Computed values

monoclinic ordered K0.5Li0.5HO in Pm, monoclinic, ε_biax = -3% in the (100) plane / DFT (PBE) / longest H–X distance (X = first-shell neighbor): 0.973 Å / out-of-plane strain normal to (100): 2.407 %